Computed values

* hydroxylated monoclinic HfO$_{2}$(-111) surface (2.3 terminal OH/nm², 2.3 bridging OH/nm²), surface Hf atom (bonded to 6 O, and to Cl of the adsorbate; 1.6 Å below the adsorbate-free surface's top heavy atom; one of 2 alike) beside reacted SOCl2 (split into ClOS (on Hf and O) and Cl (on Hf)), coverage 0.76 × 10¹⁴ cm⁻²: r2SCAN on r2SCAN+rVV10 geometries (remark: other products may be lower) Bader charge of Hf (ground state) 2.65 e, Bader charge of Hf (with the core hole, counting its charge) 2.79 e